doubly H-occupied O vacancy in a-InGaZnO₄ (quench rate 3×10¹² K/s) by r2SCAN meta-GGA (remark: a learned potential made the glass; not checked against measurements; the RPA puts such levels lower in energy) => σ of ε(+2/0) over sites 0.17 eV, SD of the (+2/0) CTL over sites, with any downhill hop taken in both charge states 0.20 eV
interstitial H in a non-crystalline In-Ga-Zn mixed oxide (In:Ga:Zn = 2:1:1 by moles of metal) by HSE06 hybrid DFT (remark: a learned potential made the glass; not checked against measurements; the RPA puts such levels lower in energy) => standard deviation over sites of the (+1/-1) transition level (only hydride configurations counted for charge -1) 0.17 eV